Fe4GaMn (space group P3m1) by r2SCAN meta-GGA => incompressibility 147 GPa
O8V2W (space group Cm) by r2SCAN+U => incompressibility 97 GPa
Tl2Fe(SO4)2·6H2O Tutton salt by r2SCAN+U => incompressibility 27 GPa
AlNaP (space group C2/m) by r2SCAN meta-GGA => incompressibility 44 GPa
FeO3Ti (space group P-1) by r2SCAN+U => incompressibility 185 GPa; vs experiment: FeO3Ti (ilmenite, R-3): bulk modulus = 177 GPa (K' fixed at 4, high-pressure X-ray diffraction)
MgGa2Se4 (space group I-4) by r2SCAN+rVV10 => incompressibility 40 GPa
MnZnGa (space group P63/mmc) by r2SCAN meta-GGA => incompressibility 86 GPa
CNZr2 (space group R-3m) by r2SCAN meta-GGA => incompressibility 247 GPa